First-principles data

formula; case; functional; result
gaseous MnI(CO)5; -; PBE0-D3(BJ); "coordination bond length Mn-I, central atom to ligand 2.684 Å; smallest Mn-C interatomic distance, central atom to ligand 1.795 Å; longest manganese-carbon distance from centre to ligand 1.853 Å; q_IAO of the central Mn 0.43 e; Bader charge of the central Mn atom 0.98 e"
gaseous MnI⁺; sextet, cation of: manganese monoiodide; ωB97X-D3(BJ); Mn–I distance 2.415 Å
gaseous MnI2⁻; quintet, anion of: manganese diiodide; ωB97X-D3(BJ); "Mn–I distance (center to ligand) 2.543 Å; I-Mn-I bond angle 180 °"